First-principles data

Q: What does rev-vdW-DF2 give for splitting of Rh(CH$_2$CHCH$_2$)(CO)$_2$* into co-products Rh(CO)$_2$* and CH$_2$CHCH$_2$* on the (211) face of rhodium (remark: an earlier saddle may be higher)?
A: The stretched Rh-C bond length in the TS geometry (bond breaking) is 3.31 Å, the ν$_{imag}$ of the transition state (magnitude, slab frozen) is 64 1/cm, the Bader charge on the adsorbate in the transition state (net) is -0.31 e and the ZPVE correction to the forward barrier height is 0.00 eV.